Simulation summary

B replacing Si at the (011) twin boundary in C54-phase TiSi2, in place of one silicon atom 1.1 Å off the boundary plane, one impurity atom per 1.13 nm², indexed with a < b < c by r2SCAN (remark: not checked against measurements) => bulk-to-segregation-site energy difference for the solute, substitutional in bulk TiSi2 as reference (negative = exothermic segregation) -0.58 eV